Simulation summary

With DFT-r2SCAN, we obtain for Cu2HgSnS4 [Pmn2_1] an energy relative to the I-42m structure of 3.81 meV/atom.